optB88-vdW gives a substitutional Ru impurity at the Mo site in Mo2GaC MAX phase (space group P6_3/mmc) (1 in 16) an electronic DOS in a window of about ±0.4 eV centered on the Fermi energy of 0.613 states/eV per atom.
DFT-HSE06 predicts that a neutral C vacancy (site 2 of 2) in Y3MoC3 (space group Cmcm) (28-atom cell) has an electronic DOS in a window of about ±0.4 eV centered on the Fermi energy of 0.429 states/eV per atom.
DFT-PBEsol gives a substitutional Na impurity at the In site in B1 InSe (1 in 16) an electronic DOS in a window of about ±0.4 eV centered on the Fermi energy of 0.406 states/eV per atom.
DFT-r2SCAN gives a substitutional Ni impurity at the Pd site in Pd2AgSn (space group Fm-3m) (6.25% Ni) an electronic DOS in a window of about ±0.4 eV centered on the Fermi energy of 0.363 states/eV per atom.
r2SCAN+D3(BJ)-ATM predicts that Sb substituting for Te (site 1 of 4) in HfTiSe2Te2 (space group P3m1) (1 in 12) has an electronic DOS in a window of about ±0.4 eV centered on the Fermi energy of 0.355 states/eV per atom.
vdW-DF2 gives CaPb3 (space group Pm-3m) (remark: doubtful) an electronic DOS in a window of about ±0.4 eV centered on the Fermi energy of 0.501 states/eV per atom.
GAM predicts that a substitutional W impurity at the vanadium site in V3Co (space group Pm-3n) (1 in 24) has an electronic DOS in a window of about ±0.4 eV centered on the Fermi energy of 1.155 states/eV per atom.
DFT-HSE06 gives a substitutional Mg impurity at the Zn site in BaZnIn3 (space group I4mm) (1 in 5) an electronic DOS in a window of about ±0.4 eV centered on the Fermi energy of 0.310 states/eV per atom.